{"compound": "W3MoSe8", "space_group": "P-6m2, hexagonal", "method": "DD-r²SCANH with spin-orbit coupling", "computed bandgap [eV]": 1.34}